Computed values

Calculations on a (110)-oriented RhPtCu4 surface [P4/mmm] (5.7 Å film) with GGA-PBEsol yield a work function of 5.13 eV.

With vdW-DF-cx, we obtain for a (001)-oriented MoSi2O6 surface [C2/c] (7.3 Å film) an electron affinity of 5.75 eV.

Calculations on CaMg2V2O8 [R3m] with HSE06 hybrid DFT (remark: doubtful: the cell and its end members may not have kept one structure) yield an energy of mixing from Ca3V2O8 and Mg3V2O8 in the R-3m structure of 62.16 meV/atom.

Calculations on a neutral sulfur-on-selenium antisite defect (site 1 of 2) in Cd4SSe2Te [Pma2] (32-atom cell) with HISS yield a calculated widest gap near the Fermi level of 1.615 eV and a calculated gap between filled and empty levels of 1.615 eV.

With MS-B86bl, we obtain for a zinc substitutional on boron (site 1 of 2) in beta-tin tetraborate (1 in 16) (remark: doubtful: it includes the strain energy of another functional's geometry) a substitution energy of 4.77 eV.

Calculations on the (100) surface of Nb2CN [Imm2] (4.5 Å film) with r2SCAN meta-GGA yield a work function of 3.94 eV.

With SCAN+rVV10, we obtain for a (11-20)-oriented LiBaAlF6 surface [P312] (10.3 Å film) (remark: doubtful: it includes the strain energy of another functional's geometry) a surface energy of 0.70 J/m2.

Calculations on a thallium substitutional on aluminum in AuAl [P-31m] (1 in 18) with r2SCAN meta-GGA yield a substitution energy of 1.67 eV.